Simulation summary

r²SCAN predicts that tetragonal ZrTi₂GaC (P4/mmm) has a unscreened plasma energy of free electrons of 3.01 eV, a lowest plasmon of 16.90 eV, a sunlight absorbed by an opaque piece of 51 %, a daylight through a 10 nm film of 18 %, a width of hyperbolic range of 0.00 eV and a mean interband ε2 from 800 to 2500 nm of 19.

r²SCAN gives hexagonal Mg₄Pt₂AlSi (P6̄m2) a unscreened plasma energy of free electrons of 4.88 eV, a least unscreened plasma energy over polarisations of 1.26 eV, a lowest plasmon of 15.41 eV, a sunlight absorbed by an opaque piece of 46 %, a daylight through a 10 nm film of 28 % and a width of hyperbolic range of 0.29 eV.

r²SCAN predicts that monoclinic Pd₄AgSn (C2/m) has a unscreened plasma energy of free electrons of 6.01 eV, a least unscreened plasma energy over polarisations of 5.40 eV, a plasmonic quality −ε1/ε2 at 633 nm of 0.57, a sunlight absorbed by an opaque piece of 34 %, a daylight through a 10 nm film of 32 % and a width of hyperbolic range of 0.00 eV.

r²SCAN gives hexagonal YHf (P6̄m2) a unscreened plasma energy of free electrons of 3.45 eV, a least unscreened plasma energy over polarisations of 3.39 eV, a lowest plasmon of 7.80 eV, a sunlight absorbed by an opaque piece of 44 %, a daylight through a 10 nm film of 19 % and a width of hyperbolic range of 0.00 eV.

r²SCAN gives tetragonal CaAgZn₃ (I4mm) a unscreened plasma energy of free electrons of 6.86 eV, a least unscreened plasma energy over polarisations of 6.05 eV, a lowest plasmon of 10.64 eV, a plasmonic quality −ε1/ε2 at 633 nm of 1.8, a sunlight absorbed by an opaque piece of 19 % and a daylight through a 10 nm film of 34 %.

r²SCAN gives cubic HfNi₄Au (F4̄3m) a unscreened plasma energy of free electrons of 3.64 eV, a lowest plasmon of 10.52 eV, a plasmonic quality −ε1/ε2 at 633 nm of 0.45, a sunlight absorbed by an opaque piece of 37 %, a daylight through a 10 nm film of 26 % and a mean interband ε2 from 800 to 2500 nm of 60.

r²SCAN gives orthorhombic Mg₃Au₃Zn₂ (Immm) a unscreened plasma energy of free electrons of 7.91 eV, a least unscreened plasma energy over polarisations of 7.73 eV, a lowest plasmon of 9.49 eV, a plasmonic quality −ε1/ε2 at 633 nm of 1.5, a sunlight absorbed by an opaque piece of 16 % and a daylight through a 10 nm film of 22 %.

r²SCAN predicts that tetragonal CaAg₂SbS₄ (I4̄m2) has a unscreened plasma energy of free electrons of 3.41 eV, a least unscreened plasma energy over polarisations of 1.86 eV, a lowest plasmon of 17.00 eV, a sunlight absorbed by an opaque piece of 60 %, a daylight through a 10 nm film of 59 % and a width of hyperbolic range of 0.01 eV.

r²SCAN predicts that tetragonal La₂Au₄ZnGe₃ (P4̄m2) has a unscreened plasma energy of free electrons of 4.42 eV, a least unscreened plasma energy over polarisations of 3.78 eV, a lowest plasmon of 12.79 eV, a sunlight absorbed by an opaque piece of 43 %, a daylight through a 10 nm film of 24 % and a width of hyperbolic range of 0.00 eV.

r²SCAN predicts that orthorhombic SrCu₆Al (Immm) has a unscreened plasma energy of free electrons of 5.87 eV, a least unscreened plasma energy over polarisations of 4.33 eV, a lowest plasmon of 11.29 eV, a plasmonic quality −ε1/ε2 at 633 nm of 1.4, a sunlight absorbed by an opaque piece of 26 % and a daylight through a 10 nm film of 39 %.

r²SCAN predicts that Cu2TaGe (P4/mmm) has a unscreened plasma energy of free electrons of 4.78 eV, a least unscreened plasma energy over polarisations of 3.79 eV, a lowest plasmon of 17.84 eV, a sunlight absorbed by an opaque piece of 50 %, a daylight through a 10 nm film of 26 % and a width of hyperbolic range of 0.00 eV.

r²SCAN gives tetragonal CrNi₅Pd₂ (I4/mmm) a unscreened plasma energy of free electrons of 4.52 eV, a least unscreened plasma energy over polarisations of 3.45 eV, a plasmonic quality −ε1/ε2 at 633 nm of 0.63, a sunlight absorbed by an opaque piece of 28 %, a daylight through a 10 nm film of 18 % and a width of hyperbolic range of 0.00 eV.

r²SCAN gives orthorhombic Ba₂AlGe₃ (Fmmm) a unscreened plasma energy of free electrons of 3.58 eV, a least unscreened plasma energy over polarisations of 1.96 eV, a lowest plasmon of 11.38 eV, a sunlight absorbed by an opaque piece of 51 %, a daylight through a 10 nm film of 32 % and a width of hyperbolic range of 0.00 eV.

r²SCAN gives trigonal CoRhIr (P3m1) a unscreened plasma energy of free electrons of 6.45 eV, a least unscreened plasma energy over polarisations of 3.77 eV, a plasmonic quality −ε1/ε2 at 633 nm of 0.95, a sunlight absorbed by an opaque piece of 21 %, a daylight through a 10 nm film of 13 % and a width of hyperbolic range of 0.00 eV.

r²SCAN predicts that Zr5ZnSb2 (I4/mcm) has a unscreened plasma energy of free electrons of 2.67 eV, a least unscreened plasma energy over polarisations of 2.05 eV, a lowest plasmon of 16.98 eV, a plasmonic quality −ε1/ε2 at 633 nm of 0.24, a sunlight absorbed by an opaque piece of 45 % and a daylight through a 10 nm film of 37 %.

r²SCAN predicts that monoclinic La₄AgAu₃ (Pm) has a unscreened plasma energy of free electrons of 2.57 eV, a least unscreened plasma energy over polarisations of 2.31 eV, a lowest plasmon of 11.16 eV, a plasmonic quality −ε1/ε2 at 633 nm of 0.57, a sunlight absorbed by an opaque piece of 39 % and a daylight through a 10 nm film of 37 %.

r²SCAN gives tetragonal VMn₄Al₃ (P4/mmm) a unscreened plasma energy of free electrons of 4.37 eV, a least unscreened plasma energy over polarisations of 2.91 eV, a lowest plasmon of 16.94 eV, a sunlight absorbed by an opaque piece of 45 %, a daylight through a 10 nm film of 25 % and a width of hyperbolic range of 0.00 eV.

r²SCAN gives rhombohedral SmAu₃Al₇ (R3̄c) a unscreened plasma energy of free electrons of 3.63 eV, a least unscreened plasma energy over polarisations of 2.35 eV, a lowest plasmon of 15.46 eV, a sunlight absorbed by an opaque piece of 43 %, a daylight through a 10 nm film of 15 % and a width of hyperbolic range of 0.00 eV.

r²SCAN gives BaAlSn (P63/mmc) a unscreened plasma energy of free electrons of 2.57 eV, a least unscreened plasma energy over polarisations of 2.40 eV, a lowest plasmon of 10.76 eV, a sunlight absorbed by an opaque piece of 57 %, a daylight through a 10 nm film of 27 % and a width of hyperbolic range of 0.00 eV.

r²SCAN predicts that C15 TiFe₂ has a unscreened plasma energy of free electrons of 4.04 eV, a lowest plasmon of 9.51 eV, a plasmonic quality −ε1/ε2 at 633 nm of 0.20, a sunlight absorbed by an opaque piece of 39 %, a daylight through a 10 nm film of 18 % and a mean interband ε2 from 800 to 2500 nm of 39.

r²SCAN gives cubic V₂MoCr (F4̄3m) a unscreened plasma energy of free electrons of 7.10 eV, a lowest plasmon of 11.04 eV, a sunlight absorbed by an opaque piece of 34 %, a daylight through a 10 nm film of 13 % and a mean interband ε2 from 800 to 2500 nm of 34.

r²SCAN gives orthorhombic RhPd₅ (Cmmm) a unscreened plasma energy of free electrons of 6.14 eV, a least unscreened plasma energy over polarisations of 5.67 eV, a lowest plasmon of 7.92 eV, a plasmonic quality −ε1/ε2 at 633 nm of 0.82, a sunlight absorbed by an opaque piece of 24 % and a daylight through a 10 nm film of 19 %.

r²SCAN predicts that tetragonal La₂Pd₃GaAl₄ (P4̄m2) has a unscreened plasma energy of free electrons of 3.99 eV, a least unscreened plasma energy over polarisations of 2.34 eV, a lowest plasmon of 13.15 eV, a plasmonic quality −ε1/ε2 at 633 nm of 0.39, a sunlight absorbed by an opaque piece of 38 % and a daylight through a 10 nm film of 30 %.

r²SCAN gives hexagonal CuNb₃Se₆ (P6₃/mcm) a unscreened plasma energy of free electrons of 2.47 eV, a least unscreened plasma energy over polarisations of 1.23 eV, a lowest plasmon of 20.52 eV, a sunlight absorbed by an opaque piece of 64 %, a daylight through a 10 nm film of 31 % and a width of hyperbolic range of 0.00 eV.

r²SCAN predicts that tetragonal Ti₅CoZn₄ (P4/mmm) has a unscreened plasma energy of free electrons of 2.93 eV, a least unscreened plasma energy over polarisations of 1.55 eV, a lowest plasmon of 14.87 eV, a sunlight absorbed by an opaque piece of 46 %, a daylight through a 10 nm film of 24 % and a width of hyperbolic range of 0.00 eV.

r²SCAN predicts that SrPtIn (P-62m) has a unscreened plasma energy of free electrons of 3.66 eV, a least unscreened plasma energy over polarisations of 3.47 eV, a lowest plasmon of 11.55 eV, a plasmonic quality −ε1/ε2 at 633 nm of 0.49, a sunlight absorbed by an opaque piece of 41 % and a daylight through a 10 nm film of 36 %.

r²SCAN gives monoclinic RhPd₃Ge₄ (Pm) a unscreened plasma energy of free electrons of 4.32 eV, a least unscreened plasma energy over polarisations of 3.20 eV, a lowest plasmon of 18.30 eV, a sunlight absorbed by an opaque piece of 45 %, a daylight through a 10 nm film of 21 % and a width of hyperbolic range of 0.00 eV.

r²SCAN predicts that monoclinic MoPt₄Cu (C2/m) has a unscreened plasma energy of free electrons of 5.20 eV, a least unscreened plasma energy over polarisations of 3.80 eV, a plasmonic quality −ε1/ε2 at 633 nm of 0.25, a sunlight absorbed by an opaque piece of 29 %, a daylight through a 10 nm film of 11 % and a width of hyperbolic range of 0.00 eV.

r²SCAN gives tetragonal Rh₄ZnAl₃ (I4/mmm) a unscreened plasma energy of free electrons of 4.91 eV, a least unscreened plasma energy over polarisations of 4.77 eV, a lowest plasmon of 19.65 eV, a sunlight absorbed by an opaque piece of 46 %, a daylight through a 10 nm film of 27 % and a width of hyperbolic range of 0.00 eV.

r²SCAN gives tetragonal CoNiPt₂ (P4/mmm) a unscreened plasma energy of free electrons of 6.57 eV, a least unscreened plasma energy over polarisations of 6.12 eV, a plasmonic quality −ε1/ε2 at 633 nm of 0.21, a sunlight absorbed by an opaque piece of 32 %, a daylight through a 10 nm film of 15 % and a width of hyperbolic range of 0.00 eV.

r²SCAN gives La5Ru2Pt2 (Cmce) a unscreened plasma energy of free electrons of 2.24 eV, a least unscreened plasma energy over polarisations of 2.14 eV, a lowest plasmon of 11.21 eV, a plasmonic quality −ε1/ε2 at 633 nm of 0.13, a sunlight absorbed by an opaque piece of 39 % and a daylight through a 10 nm film of 19 %.

r²SCAN predicts that Ti3Pd2Al3 (Immm) has a unscreened plasma energy of free electrons of 2.60 eV, a least unscreened plasma energy over polarisations of 2.14 eV, a lowest plasmon of 15.32 eV, a plasmonic quality −ε1/ε2 at 633 nm of 0.05, a sunlight absorbed by an opaque piece of 42 % and a daylight through a 10 nm film of 23 %.